Calculated properties

Formula & Case & Method & Remark & Result \\
\hline
hydroxylated monoclinic HfO2(-111), with 2.3 terminal OH and 2.3 bridging OH per nm² & reaction O-[C3H9Si]* + MoO2Cl2 → O-MoO2Cl* + [C3H9Si]Cl at a full inhibitor layer of (dimethylamino)trimethylsilane (bound by SiMe3(NMe2) + H* → SiC3H9* + C2H7N; 3.1 per nm²), 1.31 nm² cell & optB88-vdW//r2SCAN+rVV10 & not checked against measurements; an unconfirmed saddle & TS energy relative to separated reactants 0.48 eV; transition-state energy relative to the adsorbed state 0.94 eV \\
bare W(110) & reaction MoCl5 → MoCl4* + Cl* at a full inhibitor layer of CF3C2H4SH (bound by CF3C2H4SH → C3H4SF3* + ½ H2; 6.1 per nm²), 1.48 nm² cell & rev-vdW-DF2//r2SCAN+rVV10 & not checked against measurements; an inhibitor lifts off the surface, over an unknown barrier; includes a rearrangement of the surface; the inhibitors move aside, over an unknown barrier; the top may be a constrained point on the way into the layer & TS energy relative to separated reactants 3.52 eV; transition-state destabilization by the inhibitor (positive if raised), inhibited minus uninhibited surface at their respective best sites 9.65 eV \\